band alignment (HSE06, as a correction to r2SCAN+rVV10) gives the (110) surface of Cd3BeTe4 (space group #121) (against: water) a height of the HSE06 conduction band edge above the water reduction level at pH 7 of 0.56 eV, an OER driving force of photogenerated holes at pH 7 from HSE06 of 0.42 eV and a lesser of the H₂ and O₂ evolution margins in neutral water at the lowest-energy facet with the HSE06 hybrid functional of 0.42 eV.
DFT-r2SCAN gives Pd23HgSb12Te12 (space group #146) a V/N of 22 Å3/atom.
the study of adsorption in HSE06+D4 (starting from r2SCAN's structures) predicts that the (001) surface of HfTiAs (space group #139) has an E_ads of NH (HSE06+D4) of -0.77 eV, an E_ads of N2 (HSE06+D4) of -1.07 eV and a HSE06+D4 adsorption energy difference (NH minus N2) of 0.30 eV.
r2SCAN+rVV10 predicts that the (010) surface of ZnAu2F8 (space group #14) has an E_surf of 0.4 J m-2.
DFT-r2SCAN gives the (201) surface of ScTa3C4 (space group #65) a vacuum work function of 3.5 eV.
DFT-r2SCAN gives TmCuGa (space group #62) a V/N of 18 Å3/atom.
r2SCAN+rVV10 predicts that the (0001) surface of CuGeAsSe (space group R3m) has an E_surf of 0.5 J m-2.
DFT-HSE06 predicts that cesium tungstate (space group #62) has a calculated bandgap of 6.4 eV.